Simulation summary

crystal  space group  system  functional  EA [eV]
Ca₂ZnO₃(010) slab  Immm  14.0 Å film  DFT-PBEsol  1.7
SnPtS₂Se₂  C2/m  2D form, 2 layers  r2SCAN+D3(BJ)  5.0
RbAgS₃(001) slab  C2/c  3.5 Å film  HISS  2.1
BaTiF6  -  (11-20) film, about 7 Å thick, with Cl for the outermost F  DFT-PBEsol  5.2